{"compound": "adsorbed CH3N(C)CHC on Ni(111)", "method": "rev-vdW-DF2", "shortest interfacial C–Ni bond, adsorbate C to surface Ni [Å]": 1.85, "adsorbate C–C bond length [Å]": 1.39, "longest C-H bond length in the adsorbate [Å]": 1.10, "longest C-N bond length in the adsorbate [Å]": 1.46}